Simulation summary

Within PBEsol+DMFT, tetragonal RuCuCo2Al4 (space group I4/mmm, no. 139) is found to have a largest persistent d-electron local moment in the paramagnet of 0.129 μ_B and a maximum short-time (τ = 0) d-shell moment of 1.363 μ_B. rhombohedral chromium gallium carbide (space group R-3m, no. 166) was studied in WC, where its density of states within about 0.2 eV of the Fermi energy equals 0.700 states/eV per atom, its Fermi velocity averaged over the Fermi surface equals 2.554 10⁵ m/s, its spin polarisation in the vicinity of the Fermi level equals -11.89 % and its maximum spin magnetic moment on a single atom equals 0.819 μ_B. Zinc incorporated on the aluminum sublattice (5-fold site) in orthorhombic YAg2Al2 (space group Cmme, no. 67) (1 of 12 replaced) was studied in r2SCAN, where its a-axis lattice constant equals 6.006 Å, its lattice constant b equals 6.051 Å, its c-axis length equals 10.87 Å, its avg. dopant–NN distance (5 neighbors) equals 2.585 Å and its volume change per atom equals -0.098 %. Tl substituting for Al (site 2 of 2) in Sc12InAl3 (space group P4/mmm) (1 in 6) was studied in HSE06, where its density of states within about 0.4 eV of the Fermi energy equals 1.118 states/eV per atom. Within PBEsol+D3(BJ), mercury incorporated on the cadmium sublattice in trigonal Na2CdSTe (space group P3m1, no. 156) (1 of 9 replaced) (remark: doubtful: it includes the strain energy of another functional's geometry) is found to have a substitution energy of 0.42 eV. Ca3Ni7Ge2 (space group R-3m) was studied in LAK, where its density of states within about 0.4 eV of the Fermi energy equals 0.558 states/eV per atom. A (100) slab of tetragonal CdZn2STe2 (space group I-4m2, no. 119) (6.3 Å thick) was studied in HISS, where its EA equals 3.57 eV. Tellurium incorporated on the arsenic sublattice in rhombohedral Cs3Li3As2 (space group R-3m, no. 166) (1 of 8 replaced) was studied in r2SCAN (remark: doubtful: it includes the strain energy of another functional's geometry), where its substitution energy equals -0.33 eV.